## Lu2MoWN6 (No. 146)
vdW-DF-cx results
remark: doubtful
hole eff. mass (directional harmonic avg.): 0.922 m_0

## (110) BaAgInP2 surface (No. 12), 8.1 Å slab
HSE06 hybrid DFT results
electron affinity: 2.3 eV